Cr$_8$Rh (I4/mmm) by DFT-LDA (remark: doubtful: it includes the strain energy of another functional's geometry) -> formation energy from the elements 0.08 eV atom⁻¹
Sc$_2$C (discandium carbide) (P-3m1) by DFT-LDA -> density of states N(E) averaged over approximately E$_F$ ± 0.4 eV 0.873 states/eV per atom